First-principles data

| crystal | symmetry | functional | result |
|---|---|---|---|
| orthorhombic Co$_{13}$Ir$_4$B$_2$ | Cmmm | r2SCAN | maximum local magnetic moment 2.10 Bohr magnetons; J$_s$ 1.47 T; magnitude of the spin polarisation P at the Fermi energy 56 %; energy by which FM order is favored over the best competing order 89 meV per magnetic atom |
| orthorhombic SrY$_2$NiO$_5$ | Pbcm | r2SCAN+U | maximum local magnetic moment 1.64 Bohr magnetons; J$_s$ 0.00 T; energy by which FM order is favored over the best competing order -52 meV per magnetic atom |